DFT results

a-Hf–Si–Al–O–N (21.5 at.% Hf, 13.3 at.% Si, 4.3 at.% Al, 30.4 at.% O and 30.4 at.% N)
functional: r2SCAN+rVV10
remark: a learned potential made the glass
Cahill minimum lattice thermal conductivity at 300 K: 1.1 W/m·K
κ_min (Cahill-Pohl, high-T limit): 1.2 W/m·K
longitudinal sound velocity v_l: 5.59 km/s
transverse acoustic velocity: 2.99 km/s